We ran DFT-HSE06 on B_N in orthorhombic tantalum(V) nitride (on the 4c site with 4 Ta neighbours at a mean 2.14 Å, with the pure elements as reservoirs) (remark: a lower state may be missing; not checked against measurements) and found that its defect formation energy of the +4 charge state for EF at the valence band edge is -4.50 eV.

When Re_Cd in zinc-blende cadmium sulfide (with chemical potentials relative to the elements of 0 eV for Re and 0 eV for Cd) is calculated with r2SCAN with HSE06 band edges (remark: an unsure finite-size correction; not checked against measurements), the defect formation energy of the +4 charge state for EF at the valence band edge is 1.05 eV and the defect formation energy of the +3 charge state for EF at the valence band edge is 0.52 eV.

When interstitial N in cubic Sc2O3 (space group Ia-3) (with the pure elements as reservoirs) is calculated with DFT-HSE06 (remark: a lower state may be missing; not checked against measurements), the defect formation energy of the -1 charge state for EF at the valence band edge is 7.43 eV.

We ran DFT-HSE06 on Pt on Sc's site in ScAl7N8 (space group Cm) (an ordered alloy, with the pure elements as reservoirs) (remark: a hybrid suits this metal reservoir poorly; not checked against measurements) and found that its defect formation energy of the -1 charge state for EF at the valence band edge is 10.57 eV, its defect formation energy of the -2 charge state for EF at the valence band edge is 14.27 eV and its defect formation energy of the -3 charge state for EF at the valence band edge is 18.58 eV.

When Nb_Ga in GaAlSb2 (space group P-4m2) (an ordered alloy, in the growth that favours it most, with chemical potentials relative to the elements of -0.81 eV for Nb and -0.3 eV for Ga) is calculated with r2SCAN+rVV10 with HSE06 band edges (remark: not checked against measurements), the defect formation energy of the +1 charge state for EF at the valence band edge is 2.53 eV, the defect formation energy of the 0 charge state for EF at the valence band edge is 2.61 eV, the defect formation energy of the -2 charge state for EF at the valence band edge is 5.33 eV and the ΔHf (EF = E_VBM + Eg/2) is 2.61 eV.

When Ru_Zn in Zn4SeS3 (space group P-43m) (an ordered alloy, in the growth that favours it most, with chemical potentials relative to the elements of 0 eV for Ru and -0.91 eV for Zn) is calculated with r2SCAN with HSE06 band edges (remark: not checked against measurements), the defect formation energy of the +2 charge state for EF at the valence band edge is 0.49 eV, the defect formation energy of the +1 charge state for EF at the valence band edge is 1.16 eV, the defect formation energy of the 0 charge state for EF at the valence band edge is 2.45 eV, the defect formation energy of the -1 charge state for EF at the valence band edge is 4.52 eV, the defect formation energy of the -2 charge state for EF at the valence band edge is 7.93 eV and the ΔHf (EF = E_VBM + Eg/2) is 2.45 eV.

When Au_B in cubic boron arsenide (in the growth that favours it most, with chemical potentials relative to the elements of -0.12 eV for Au and -0.24 eV for B) is calculated with r2SCAN with HSE06 band edges (remark: not converged with the cell's size; not checked against measurements), the defect formation energy of the +2 charge state for EF at the valence band edge is 3.24 eV, the defect formation energy of the +1 charge state for EF at the valence band edge is 3.22 eV, the defect formation energy of the 0 charge state for EF at the valence band edge is 3.70 eV, the defect formation energy of the -1 charge state for EF at the valence band edge is 4.72 eV, the defect formation energy of the -2 charge state for EF at the valence band edge is 6.38 eV and the ΔHf (EF = E_VBM + Eg/2) is 3.70 eV.

We ran r2SCAN with HSE06 band edges on Re_Ga in CuAu-I GaAlAs2 (an ordered alloy, in the growth that favours it most, with chemical potentials relative to the elements of 0 eV for Re and -0.75 eV for Ga) (remark: not checked against measurements) and found that its defect formation energy of the +2 charge state for EF at the valence band edge is 1.96 eV, its defect formation energy of the +1 charge state for EF at the valence band edge is 2.09 eV, its defect formation energy of the 0 charge state for EF at the valence band edge is 2.71 eV, its defect formation energy of the -1 charge state for EF at the valence band edge is 4.47 eV and its ΔHf (EF = E_VBM + Eg/2) is 2.71 eV.

When Er_Si in silicon carbodiimide nitride (space group Aea2) (with chemical potentials relative to the elements of -5.01 eV for Er and -2.98 eV for Si) is calculated with r2SCAN with HSE06 band edges (remark: the host itself is unstable; the chemical potentials are unsure; not converged with the cell's size; the guest's 4f shell is frozen; not checked against measurements), the defect formation energy of the +2 charge state for EF at the valence band edge is 3.00 eV, the defect formation energy of the -1 charge state for EF at the valence band edge is 5.01 eV and the ΔHf (EF = E_VBM + Eg/2) is 2.12 eV.

We ran DFT-HSE06 on Ba_Zr in ferroelectric orthorhombic zirconia (with the pure elements as reservoirs) (remark: a hybrid suits this metal reservoir poorly; not checked against measurements) and found that its defect formation energy of the 0 charge state for EF at the valence band edge is 8.17 eV.

We ran r2SCAN with HSE06 band edges on Ir_In in InAl7N8 (space group Cm) (an ordered alloy, with chemical potentials relative to the elements of -1.17 eV for Ir and 0 eV for In) (remark: an unsure finite-size correction; not checked against measurements) and found that its defect formation energy of the +4 charge state for EF at the valence band edge is 2.05 eV, its defect formation energy of the +3 charge state for EF at the valence band edge is 1.26 eV and its defect formation energy of the -3 charge state for EF at the valence band edge is 17.37 eV.

We ran DFT-HSE06 on Ag on Li's site in ferroelectric LiNbO3 (space group R3c) (with the pure elements as reservoirs) (remark: not checked against measurements) and found that its defect formation energy of the 0 charge state for EF at the valence band edge is 4.18 eV.